First-principles data

| compound | space group | method | vibrational free energy at 50 K [meV per atom] | vibrational free energy at 100 K [meV per atom] | vibrational free energy at 200 K [meV per atom] | vibrational free energy at 298 K [meV per atom] | vibrational free energy at 600 K [meV per atom] | vibrational free energy at 1000 K [meV per atom] |
|---|---|---|---|---|---|---|---|---|
| Ba2 O6 Sn1 Ti1 | Fm$\bar{3}$m | r2SCAN | 57 | 55 | 44 | 25 | -70 | -254 |
| barium nickel vanadate (BaNi$_{2}$V$_{2}$O$_{8}$) | R$\bar{3}$ | r²SCAN+U | 69 | 68 | 58 | 41 | -47 | -219 |
| BaMg3Sn2 | C2/m | r2SCAN | 25 | 19 | -5 | -40 | -191 | -452 |
| Ba2 Bi1 F8 | Imm2 | r2SCAN | 37 | 33 | 15 | -12 | -139 | -366 |
| dicopper tin trisulfide (Cu$_{2}$SnS$_{3}$) | Cc | r2SCAN | 34 | 30 | 11 | -19 | -151 | -385 |
| Br8 K6 Sn1 | R$\bar{3}$ | r²SCAN+rVV10 | 15 | 6 | -26 | -70 | -251 | -551 |
| barium trisulfide (BaS$_{3}$) | P2$_{1}$2$_{1}$2 | r²SCAN+rVV10 | 33 | 28 | 6 | -26 | -166 | -410 |
| F1 La1 S2 Sr1 | P4/nmm | r2SCAN | 32 | 28 | 9 | -21 | -155 | -391 |
| rocksalt thulium nitride | - | r2SCAN | 53 | 51 | 39 | 19 | -83 | -275 |
| C$_{2}$HK$_{5}$N$_{4}$ | P4/ncc | r²SCAN+rVV10 | 76 | 73 | 59 | 35 | -71 | -265 |
| Ca2 Sb2 Zn1 | Ibam | r²SCAN+rVV10 | 23 | 18 | -7 | -42 | -196 | -459 |
| CrSBr | Pmmn | r²SCAN+rVV10 | 39 | 36 | 20 | -6 | -127 | -346 |
| Al1 Au1 Y1 | Pnma | r2SCAN | 28 | 23 | 1 | -32 | -176 | -426 |
| C6H6ClNO2 | P21/m | r²SCAN+rVV10 | 200 | 198 | 191 | 181 | 128 | 21 |
| sodium selenate (Na$_{2}$SeO$_{4}$) | Fddd | r2SCAN | 64 | 62 | 50 | 29 | -70 | -256 |
| Ba1 O8 P2 Rh1 | C2/m | r2SCAN | 86 | 84 | 75 | 60 | -18 | -174 |
| Na2 S2 Zn1 | Ibam | r2SCAN | 31 | 27 | 8 | -21 | -155 | -393 |
| Cr3 Se8 Sn2 | C2/m | r2SCAN | 27 | 23 | 2 | -31 | -173 | -421 |
| Ba2La2ZnW2O12 | R-3 | r2SCAN | 57 | 55 | 42 | 21 | -81 | -273 |
| B2 Co3 Dy1 | P6/mmm | r2SCAN | 57 | 56 | 45 | 27 | -68 | -250 |
| K2P3 | Fmmm | r²SCAN+rVV10 | 35 | 31 | 11 | -19 | -154 | -391 |
| ordered MgSe$_{0.75}$S$_{0.25}$ | Pm$\bar{3}$m | r2SCAN | 33 | 30 | 13 | -15 | -142 | -370 |
| Co1 K2 S2 | Ibam | r²SCAN+rVV10 | 30 | 26 | 5 | -26 | -164 | -407 |
| cubic strontium disilicide | - | r2SCAN | 39 | 35 | 19 | -7 | -130 | -350 |